Computed values

LaRuAsN (space group P4/nmm, #129) by r2SCAN → elastic constant (C11) 235 GPa, elastic constant (C12) 98.5 GPa, elastic constant (C13) 106 GPa, elastic constant (C33) 313 GPa, elastic constant (C44) 75.4 GPa, elastic constant (C66) 89.7 GPa
CoGeSe (space group P21, #4) by r2SCAN → elastic constant (C44) 87.1 GPa, elastic constant (C55) 76.1 GPa, elastic constant (C66) 104 GPa, elastic constant (C15) 11.9 GPa, elastic constant (C25) -12.7 GPa, elastic constant (C35) -30.6 GPa
MnScF7 (space group P21, #4) by r²SCAN+U → elastic constant (C11) 81.0 GPa, elastic constant (C12) 26.0 GPa, elastic constant (C13) 25.2 GPa, elastic constant (C22) 99.6 GPa, elastic constant (C23) 27.7 GPa, elastic constant (C33) 140 GPa
Cu2Au4Zn5 (space group P2/m, #10) by r2SCAN → elastic constant (C44) 41.8 GPa, elastic constant (C55) 34.5 GPa, elastic constant (C66) 41.1 GPa, elastic constant (C15) -1.4 GPa, elastic constant (C25) 2.6 GPa, elastic constant (C35) 1.1 GPa
Ca2MgCu2 (space group C2/c, #15) by r2SCAN → elastic constant (C11) 65.0 GPa, elastic constant (C12) 23.1 GPa, elastic constant (C13) 36.0 GPa, elastic constant (C22) 64.4 GPa, elastic constant (C23) 30.7 GPa, elastic constant (C33) 69.3 GPa
CaNi2Si2 (space group I4/mmm, #139) by r2SCAN → elastic constant (C11) 210 GPa, elastic constant (C12) 50.4 GPa, elastic constant (C13) 81.0 GPa, elastic constant (C33) 180 GPa, elastic constant (C44) 72.3 GPa, elastic constant (C66) 47.3 GPa
AuScSnTe3 (space group P21/m, #11) by r²SCAN+rVV10 → elastic constant (C46) -4.3 GPa
Ag2BeGeO4 (space group I-4, #82) by r2SCAN → elastic constant (C11) 191 GPa, elastic constant (C12) 113 GPa, elastic constant (C13) 110 GPa, elastic constant (C33) 140 GPa, elastic constant (C44) 29.5 GPa, elastic constant (C66) 44.6 GPa
CuZnRhF6 (space group P42nm, #102) by r2SCAN → elastic constant (C11) 118 GPa, elastic constant (C12) 99.5 GPa, elastic constant (C13) 101 GPa, elastic constant (C33) 180 GPa, elastic constant (C44) 23.8 GPa, elastic constant (C66) 65.7 GPa
BaYPt2 (space group P4/mmm) by r2SCAN → elastic constant (C11) 119 GPa, elastic constant (C12) 51.0 GPa, elastic constant (C13) 45.2 GPa, elastic constant (C33) 139 GPa, elastic constant (C44) 19.5 GPa, elastic constant (C66) 27.3 GPa
Sc4O4S3 (space group Amm2, #38) by r2SCAN → elastic constant (C44) 31.2 GPa, elastic constant (C55) 18.4 GPa, elastic constant (C66) 81.1 GPa
C2H8Cl3CuN (space group P-1) by r²SCAN+rVV10 → elastic constant (C24) -6.2 GPa, elastic constant (C25) -0.4 GPa, elastic constant (C26) 0.4 GPa, elastic constant (C34) 0.7 GPa, elastic constant (C35) 0.4 GPa, elastic constant (C36) -0.4 GPa